First-principles data

Compound	Case	Theory	Remark	Result
gaseous CCl2BrI	name: bromodichloroiodomethane	binary-encounter-Bethe (BEB) theory on G0W0 levels//ωB97X-D3(BJ)	this method missed its lab check	peak total electron-impact ionization cross section 18.1 Å²
isolated titanium adatom on the (100) surface of copper subjected to 1.5% tensile biaxial strain	-	transition-state theory on r2SCAN+rVV10	not checked against measurements	rate per path of hopping in the easiest direction (25 °C) 700000 s⁻¹; rate per path of hopping in the easiest direction (100 °C) 1.6e+07 s⁻¹; rate per path of hopping in the easiest direction (250 °C) 5.3e+08 s⁻¹; rate per path of hopping in the easiest direction (400 °C) 3.7e+09 s⁻¹
reaction 2 Ni(acac)2(g) + 14 Al(CH3)2Cl(g) + 13/2 H2(g) → Ni2Al3(s) + 4 Al(acac)(CH3)2(g) + 7 Al(CH3)Cl2(g) + 13 CH4(g)	acac: acetylacetonate	rev-vdW-DF2	this method missed its lab check, putting depositions too far uphill	electronic reaction energy -19.48 eV; reaction free energy with each gas at 1 bar (200 °C) -17.49 eV; reaction free energy with each gas at 1 bar (300 °C) -17.30 eV; reaction free energy with each gas at 1 bar (400 °C) -17.08 eV
tetragonal polymorph of ZrO2 (P42/nmc) with 3.12% of its cation sites taken by Al and 3.12% by V	cell and ions relaxed to zero stress, single Zr30AlVO64 SQS cell	r2SCAN+rVV10	-	mean Bader charge of Al 2.59 e; mean Bader charge of Zr 2.70 e; mean Bader charge of V 2.32 e; mean Bader charge of O -1.34 e
amorphous In-Ga-Zn-O (In:Ga:Zn = 1:1:4)	O atom (neighbours Ga at 1.85 Å (which has 4 O), Zn at 1.91 Å (4 O), In at 2.11 Å (5 O)), defect-free, melt-quenched sample 5, broadened by 1 eV, energy scale aligned to the experimental peak of ZnO	LAK with a full core hole on r2SCAN geometries	such values missed their lab check; a learned potential made the glass	onset of the O K-edge absorption (where the cross-section reaches 0.25 Mb) 531.80 eV; centroid of the O K-edge absorption (over 528 to 548 eV) 538.69 eV; peak energy of the O K-edge absorption (1st of 4 peaks) 533.9 eV; peak energy of the O K-edge absorption (2nd of 4 peaks) 537.2 eV; peak energy of the O K-edge absorption (3rd of 4 peaks) 539.5 eV; peak energy of the O K-edge absorption (4th of 4 peaks) 544.9 eV
amorphous SiO2 on β-Ga2O3(001)	O atom (bonded to 1 Si at 1.65 Å and 2 Ga at 1.96 to 2.11 Å; 0.1 Å into the amorphous SiO2 from the interface) in a stack	r2SCAN ΔSCF on HSE06 geometries	atoms' shifts narrowly missed their lab check; one small model of the interface; includes this model's interface dipole	core-level O 1s binding-energy shift (relative to the mean line inside the β-Ga2O3) 0.73 eV
subsurface interstitial C under the stepped Rh(211) surface	1.4 C atoms/nm², most stable site 2.15 to 4.3 Å deep	rev-vdW-DF2	-	height of C above the clean surface's top atoms -3.72 Å; distance from C to the nearest Rh 2.00 Å; Bader charge of C -0.51 e
gaseous VO(OEt)3⁻	doublet, anion of: triethoxooxovanadium	ωB97X-D3(BJ)	-	lowest Hirshfeld spin population on one ethoxo ligand 0.01; highest Hirshfeld spin population on one ethoxo ligand 0.05